DFT results

Calculations on the recoil ejection of TiF from the surface of initially clean TiN(100) surface with F added to a coverage of 1.4 × 10¹⁴ cm⁻² (kick along the outward normal to the group TiF as a whole, which has 5 Ti-N bonds to the surface and whose Ti lies 1.83 Å below the highest atom, 0.71 nm² cell at 0 K, one trajectory after a recoil of 8.762 eV) with r2SCAN molecular dynamics yield a max. TiF restoring force of 4.73 eV/Å, an increase in TiF height at maximum force F<sub>max</sub> of 1.21 angstrom, an angle of departure from the surface normal as the recoiling TiF comes clear of 5 deg, a lateral KE of the ejected TiF as it comes clear of 0.00 eV, an internal (rotational + vibrational) kinetic energy of the ejected TiF as it comes clear of 0.07 eV and a slab KE as the TiF fragment clears the surface of 0.71 eV.
Calculations on Cu-site Ta at the symmetric tilt grain boundary with (112) boundary plane and [1-10] tilt axis in θ-CuAl<sub>2</sub> (substituting on the most open Cu site, one solute atom per 0.83 nm²) with DFT (r2SCAN) (remark: not checked against measurements) yield a segregation energy relative to a substitutional site in bulk CuAl<sub>2</sub> (negative = favorable segregation) of -1.33 eV.
With r2SCAN on HSE06 geometries, we obtain for a Ga–Al defect pair (Ga<sub>Ge</sub>–Al<sub>Ge</sub>) in tetragonal GeO<sub>2</sub> (charge -1, spin 1/2, about Cs symmetry, nucleus: O with 2 Ge at 1.86 to 1.88 Å and 1 Al at 1.88 Å, 2.6 Å from the atom with the most spin, mean of 2 alike) a quadrupolar coupling constant χ of oxygen-17 of 5.74 MHz and a Voronoi atomic spin population ρ of 0.046 electrons.
With LAK on r2SCAN geometries, we obtain for an O atom (bonded to 1 In and 2 Ga; 3.42 Å from the defect) at an O vacancy with one H 3.0 Å away (charge -1; as H on metal; the missing O was bonded to 3 Ga; the metals nearest to the vacant site are Ga at 1.4 Å, Ga at 1.7 Å, Ga at 2.2 Å, Ga at 3.5 Å and Ga at 3.5 Å) in amorphous In-Ga oxide (In:Ga = 1:5) (remark: such values missed their lab check; a learned potential made the glass; metals trap two of the electrons, and in HSE06 such forms are almost never as stable as charge +1; includes a lasting rearrangement of the glass) a ¹⁷O quadrupolar coupling constant C_Q of 4.22 MHz.
With r2SCAN+rVV10, we obtain for the etch step HBr(g) → Br (on 1 Zr) + H (on 1 O), with the surface's Zr-F and Zr-F formed, and O-Zr and Zr-F parted (HBr splitting its H-Br bond, starting over Zr and O) on fluorinated monoclinic ZrO<sub>2</sub>(-111), with 18.0 F per nm² (1.33 nm² cell) (remark: the surface is metastable, as it has a lower form; charges from the smooth valence density) a total QTAIM charge of the gas-derived atoms with the reaction products adsorbed of 0.15 e.
With rev-vdW-DF2, we obtain for the decomposition of surface-bound SiCl<sub>2</sub>F to surface-bound SiClF and Cl on Si-terminated ZrSi<sub>2</sub>(021) (c < a < b) (remark: not checked against measurements) a ΔE of reaction with adsorbates at infinite separation of -0.65 eV.
Calculations on a surface O atom (bonded to H and 3 Al; donating an H bond to O; 0.1 Å above the adsorbate-free surface's top heavy atom) beside reacted acetylacetone (enol) (split into C5H7O2 (on Al) and H (on O)) on pristine α-Al<sub>2</sub>O<sub>3</sub>(1-102) (coverage 0.82 per nm²) with r2SCAN on r2SCAN+rVV10 geometries (remark: other products may be lower) yield a Bader effective charge of oxygen in the ground state of -1.52 e and a Bader atomic charge q(O) in the core-hole final state, hole charge counted of -0.94 e.
Calculations on a Sr–N defect pair (Sr<sub>Hf</sub>–N<sub>O</sub>) in monoclinic HfO<sub>2</sub> [P2<sub>1</sub>/c] (charge +2, spin 1/2, on the O site with 3 Hf at a mean 2.08 Å, about C1 symmetry, nucleus: O with 4 Hf at 2.09 to 2.28 Å, 2.43 Å from the atom with the most spin) with DD-PBE0 on HSE06 geometries yield an a<sub>iso</sub>(¹⁷O) of -11.5 MHz, an anisotropic ¹⁷O hyperfine coupling constant b (A∥ = a + 2b) of -3.37 MHz, a quadrupolar coupling constant χ of oxygen-17 of -1.00 MHz and a Voronoi atomic spin population ρ of 0.018 electrons.
Calculations on a shorted capacitor of wurtzite Al0.86B0.14N (0001) between WSi2(110) electrodes (8 cation planes thick, ordered alloy with zigzag chains of the rarer cation, tetragonal WSi2 strained to fit the film, single domain, planes counted from the interface that the polarization points away from) with r2SCAN+rVV10 (remark: not checked against measurements; an interface reacted) yield a layer-resolved out-of-plane cation–anion polar shift (cation layer 1) of 0.59 angstrom, a layer-resolved out-of-plane cation–anion polar shift (cation layer 2) of 0.54 angstrom, a layer-resolved out-of-plane cation–anion polar shift (cation layer 3) of 0.55 angstrom, a layer-resolved out-of-plane cation–anion polar shift (cation layer 4) of 0.55 angstrom, a layer-resolved out-of-plane cation–anion polar shift (cation layer 5) of 0.55 angstrom and a layer-resolved out-of-plane cation–anion polar shift (cation layer 6) of 0.55 angstrom.
With RPBE at r2SCAN's lattice, we obtain for a vacancy–C defect pair (V<sub>Si</sub>–C<sub>Si</sub>) in zinc-blende Si<sub>0.5</sub>Ge<sub>0.5</sub> (an ordered alloy, charge +1, Cs symmetry) (remark: the cell may be too small; may depend on the cell's size and k-points) an average distance between the defect C atom and 4 neighboring Ge atoms of 2.099 angstrom.
Calculations on the reaction OH* + HCOOH → O2CH* + H2O (surface group's replacement) on hydroxyl-terminated hexagonal La<sub>2</sub>O<sub>3</sub>(0001) with a surface OH density of 10.0 nm⁻² (1.20 nm² cell) with ωB97M-V//r2SCAN+rVV10 (remark: not checked against measurements; the product isn't quite the equation's) yield a reaction energy ΔE, separated reactants → separated products of -0.94 eV, an energy change from separated reactants to products still adsorbed on the surface of -1.21 eV and a desorption energy of the volatile product of 0.26 eV.
With PBEsol ΔSCF on r2SCAN+rVV10 geometries, we obtain for a Ga atom (in C6H18ClGaSbSi2; bonded to Cl and Sb, and to 2 O of the surface) of the adsorbed product of the step O-GaCl2* + Sb(SiMe3)3 → O-GaCl(Sb(SiMe3)2)* + SiMe3Cl (earlier: GaCl3 monomer binds at O-H and loses Cl as HCl) on OH-terminated α-cristobalite SiO<sub>2</sub>(101) bearing 4.9 single Si–OH groups per square nanometer (coverage 0.61 per nm²) (remark: its lab check passed, but had no case like this; its calibration, in a metal, may not carry over; the product may have lower forms; less sure, as electrons probably drifted into a level that the hole pulls down) an E<sub>B</sub>(Ga 2p3/2) (adsorbate-free surface E<sub>vac</sub> = 0, calibrated to one experimental line) of 1123.30 eV.
With r2SCAN ΔSCF on r2SCAN+rVV10 geometries, we obtain for an N atom (in C9H24HfN3; bonded to 2 C and Hf) of the adsorbed product of the step Hf(NEtMe)4 → Hf(NEtMe)3* + NEtMe* on pristine wurtzite ZnO(10-10) (coverage 0.75 per nm²) (remark: not checked against measurements; the product may have lower forms) a N 1s binding energy shift vs. N bound to 2 C and Hf in gaseous TEMAH of 0.07 eV.
With RPBE//rev-vdW-DF2, we obtain for the reaction 1/3 [CuCl]3(g) + 1/2 HCHO(g) → Cu(s) + 1/2 CO(g) + HCl(g) (remark: this method missed its lab check, putting depositions too far uphill) an electronic energy change of the reaction, ΔE of 0.17 eV, a reaction free energy at 200 °C with each gas at 1 bar of -0.28 eV, a reaction free energy at 300 °C with each gas at 1 bar of -0.35 eV and a reaction free energy at 400 °C with each gas at 1 bar of -0.43 eV.
Calculations on an O atom (neighbours Ga at 1.83 Å (which has 4 O), Zn at 1.90 Å (3 O), In at 2.08 Å (6 O); 2.93 Å from the defect) at an O vacancy (charge 0; the missing O was bonded to 2 Ga and 2 Zn; nearest metals Ga at 1.5 Å, Ga at 1.6 Å, Zn at 2.5 Å, Zn at 3.3 Å and Zn at 3.6 Å) in InGaZnO<sub>4</sub> (amorphous, low density, 5.24 g/cm³) (1 eV broadening, energy scale calibrated to ZnO's measured peak) with r2SCAN with half a core hole (remark: not checked against measurements; a learned potential made the glass) yield an O K-edge absorption cross section at the 1st of 3 peaks of 0.80 Mb, a σ<sub>peak</sub> (O K-edge, 2nd of 3 peaks) of 1.20 Mb and a σ<sub>abs</sub> at the 3rd of 3 O K-edge peaks of 0.86 Mb.
With one-shot HSE06 on r2SCAN+rVV10 orbitals and geometries, we obtain for a free-standing (100) film of 6 cation layers cut from polar orthorhombic (Pca21) Hf0.5Zr0.5O2 (polar axis c, Hf and Zr in alternate planes, 1×2 cell, bare, doped with 2 Sm for Hf and 1 O vacancy per 51 Å² cell, dopants in the second cation layer at the face with the lower vacuum level before doping) (remark: the same calculation in r2SCAN+rVV10 missed its lab check; the doped film is only metastable with the dopants in the middle; includes a rearrangement of a face with the dopants in the middle) a segregation energy relative to the film centre, negative if favourable of -0.066 eV per Sm.